DFT results

C14 NbMn₂
functional: OFR2
density of states within about 0.4 eV of the Fermi level: 1.446 states/eV per atom

(112̄0)-oriented ZnMoN₂ surface in P6₃/mmc, No. 194, slab thickness = 7.2 Å
functional: PBEsol
work function: 3.93 eV

NaLaTiO4 in P4/nmm, S substituting for O (5-fold site), 6.25% S
functional: HSE06
lattice constant a: 3.816 Å
lattice constant c: 13.19 Å
mean distance from the doped site to its nearest neighbour: 2.683 Å
change in volume per atom: 4.325 %

Ir2In3 in P-3m1
functional: PBEsol
remark: without LO-TO splitting
highest zone-center phonon: 199 cm-1